First-principles data

PBE0-D3(BJ)//ωB97X-D3(BJ) predicts that the gas-phase reaction e + GeH2(OH)2 → GeH(OH)2 + H⁺ + 2e (remark: not checked against measurements) has a thermochemical threshold at 0 K of 16.99 eV.
B2GP-PLYP-D3(BJ)//ωB97X-D3(BJ) predicts that the gas-phase reaction e + SiFBr2I → SiFBr2 + I⁺ + 2e (remark: not checked against measurements) has a thermochemical threshold at 0 K of 13.35 eV.